{"compound": "NSeTa", "space_group": "C2/m", "method": "r2SCAN", "volume [Å³/atom]": 20.4}